First-principles data

r²SCAN+rVV10 with HSE06 band edges gives a film of TaTe$_4$ (100) on YCuS$_2$ (100) (remark: this method failed a lab check: a barrier's change between two metals on one substrate) an E$_c$ − E$_F$ at the interface of 1.78 eV and an E$_F$ − E$_v$ at the interface of 0.87 eV.

r²SCAN+rVV10 with HSE06 band edges predicts that a film of ZrH$_2$ (101) on Dy$_2$O$_3$ (110) (remark: this method failed a lab check: a barrier's change between two metals on one substrate; 4f levels left out) has an E$_c$ − E$_F$ at the interface of 1.51 eV and an E$_F$ − E$_v$ at the interface of 3.98 eV.

r²SCAN+rVV10 with HSE06 band edges predicts that a film of SrSn (010) on AlO$_2$H (100) (remark: this method failed a lab check: a barrier's change between two metals on one substrate) has an E$_c$ − E$_F$ at the interface of 1.81 eV and an E$_F$ − E$_v$ at the interface of 6.04 eV.

r²SCAN+rVV10 with HSE06 band edges predicts that a film of Li (100) on MgCN$_2$ (01$\bar{1}$2) (remark: this method failed a lab check: a barrier's change between two metals on one substrate) has an E$_c$ − E$_F$ at the interface of 1.41 eV and an E$_F$ − E$_v$ at the interface of 3.61 eV.

r²SCAN with HSE06 band edges predicts that the Ni$_3$B/AlN (000$\bar{1}$) interface (remark: this method failed its lab check) has an E$_c$ − E$_F$ at the interface of 2.48 eV and an E$_F$ − E$_v$ at the interface of 3.13 eV.

r²SCAN with HSE06 band edges gives YRh2 on GaSb(110) (remark: this method failed its lab check) an E$_c$ − E$_F$ at the interface of 0.24 eV and an E$_F$ − E$_v$ at the interface of 0.30 eV.

r²SCAN with HSE06 band edges predicts that the RuSb/β-Ga$_2$O$_3$ (001) interface (remark: this method failed its lab check) has an E$_c$ − E$_F$ at the interface of 0.89 eV and an E$_F$ − E$_v$ at the interface of 3.29 eV.

r²SCAN with HSE06 band edges predicts that the ZrOs/6H-SiC (0001) interface (remark: this method failed its lab check) has an E$_c$ − E$_F$ at the interface of 1.15 eV and an E$_F$ − E$_v$ at the interface of 1.76 eV.

r²SCAN with HSE06 band edges predicts that MoSi2 on Si(001), with segregated As (remark: this method failed its lab check) has an E$_c$ − E$_F$ at the interface of 0.47 eV and an E$_F$ − E$_v$ at the interface of 0.65 eV.

r²SCAN+rVV10 with HSE06 band edges predicts that P63/mmc Ta4AlC3(0001) on R-3 Y6WO12(11-20) (remark: this method failed a lab check: a barrier's change between two metals on one substrate) has an E$_c$ − E$_F$ at the interface of 1.23 eV and an E$_F$ − E$_v$ at the interface of 3.19 eV.

r²SCAN with hybrid band edges gives an amorphous Ge$_{0.6}$Al$_{0.4}$O$_{1.8}$ gate dielectric on 4H-SiC (remark: a learned potential made the glass; this method failed a lab check: barrier for electrons) a conduction band offset (Ge$_{0.6}$Al$_{0.4}$O$_{1.8}$ minus 4H-SiC) of 0.204 eV.

r²SCAN with HSE06 band edges gives the TiSi/Si (100) interface, with Mo segregated at the interface (remark: this method failed its lab check) an E$_c$ − E$_F$ at the interface of 0.45 eV and an E$_F$ − E$_v$ at the interface of 0.67 eV.

r²SCAN+rVV10 with HSE06 band edges gives the Mo (110)/CaWO$_4$ (112) interface an E$_c$ − E$_F$ at the interface of 1.29 eV.

r²SCAN with hybrid band edges predicts that amorphous Ba0.8La0.2O1.1 on 4H-SiC (remark: a learned potential made the glass; this method failed a lab check: barrier for electrons) has a conduction band offset (Ba$_{0.8}$La$_{0.2}$O$_{1.1}$ minus 4H-SiC) of -0.223 eV.

r²SCAN+rVV10 with HSE06 band edges gives the In (101)/zinc blende-structured SiC (110) interface an E$_c$ − E$_F$ at the interface of 0.63 eV. In the lab, In on SiC (6H) shows a Schottky barrier for electrons of 0.84 eV (300 K, n-type, I-V).

r²SCAN+rVV10 with HSE06 band edges gives a Bi (0001) contact to 1L-SnS (remark: this method failed a lab check: a barrier's change between two contacts, against spectra) an E$_c$ − E$_F$ at the interface of 0.96 eV and an E$_F$ − E$_v$ at the interface of 1.178 eV.

r²SCAN+rVV10 with HSE06 band edges gives a NbC (100) contact to 1L-InSe (remark: this method failed a lab check: a barrier's change between two contacts, against spectra) an E$_c$ − E$_F$ at the interface of -0.014 eV and an E$_F$ − E$_v$ at the interface of 2.426 eV.

r²SCAN+rVV10 with HSE06 band edges gives a film of YNi$_2$ (110) on Cu$_2$ZnGeSe$_4$ (101) (remark: this method failed a lab check: a barrier's change between two metals on one substrate) an E$_c$ − E$_F$ at the interface of 0.05 eV and an E$_F$ − E$_v$ at the interface of 0.74 eV.

r²SCAN with HSE06 band edges predicts that the Ag$_3$Sb/Si (110) interface (remark: this method failed its lab check) has an E$_c$ − E$_F$ at the interface of 0.72 eV and an E$_F$ − E$_v$ at the interface of 0.40 eV.

r²SCAN+rVV10 with HSE06 band edges predicts that the Ag (111)/polar orthorhombic hafnia-structured HfO$_2$ (210) interface has an E$_c$ − E$_F$ at the interface of 2.69 eV.

r²SCAN+rVV10 with HSE06 band edges gives a film of HfRu (111) on MgB$_7$ (001) (remark: this method failed a lab check: a barrier's change between two metals on one substrate) an E$_c$ − E$_F$ at the interface of 0.95 eV and an E$_F$ − E$_v$ at the interface of 1.20 eV.

r²SCAN+rVV10 with HSE06 band edges gives a film of body-centered cubic W (110) on ZnSnSb$_2$ (110) (remark: this method failed a lab check: a barrier's change between two metals on one substrate) an E$_c$ − E$_F$ at the interface of 0.12 eV and an E$_F$ − E$_v$ at the interface of 0.24 eV.

r²SCAN with hybrid band edges predicts that an amorphous Be$_{0.7}$Hf$_{0.3}$O$_{1.3}$ gate dielectric on GaN (remark: a learned potential made the glass; this method failed a lab check: barrier for electrons) has a conduction band offset (Be$_{0.7}$Hf$_{0.3}$O$_{1.3}$ minus GaN) of 2.448 eV.

r²SCAN+rVV10 with HSE06 band edges gives a film of Ni$_3$Si (110) on CuGaO$_2$ (01$\bar{1}$2) (remark: this method failed a lab check: a barrier's change between two metals on one substrate) an E$_c$ − E$_F$ at the interface of 0.86 eV and an E$_F$ − E$_v$ at the interface of 1.58 eV.